formula; system; theory; remark; Δγ_GB (specific resistance change from the clean GB) [fΩ m²]; area-normalized resistance [fΩ m²]; average electron reflection coefficient [%]; areal Landauer conductance [×10¹⁵ S/m²]
Zn at the Σ5 (310)[001] symmetric tilt grain boundary in bcc W; substituting for W, 3.15 solute atoms per nm²; LAK + Landauer transport; "the same calculation in r2SCAN missed its lab check on pure metals' clean boundaries; may not be converged"; 0.7; 1.98; 60.3; 0.3043